First-principles data

| Compound | Space group | Theory | Theoretical band gap [eV] |
|---|---|---|---|
| ThLi2Rb2O4 | C2/m | DSH | 6.93 |